Computed values

a-InGaZnO (In:Ga:Zn = 1:1:2), In atom (neighbours O at 2.14, 2.16, 2.17, 2.23, 2.28 and 2.31 Å; nearest metal Zn at 2.79 Å; 3.24 Å from the defect) at interstitial H (charge +1; as a hydroxyl; nearest metals Zn at 2.3 Å, Ga at 2.4 Å, Ga at 2.7 Å, Zn at 2.9 Å and Zn at 3.1 Å) by LAK ΔSCF on r2SCAN geometries (remark: not checked against measurements; a learned potential made the glass; includes a lasting rearrangement of the glass; without the cell's charged background, about 0.2 eV higher per unit of positive charge) → In 3d XPS binding energy shift vs. the mean over In atoms in the defect-free film 0.01 eV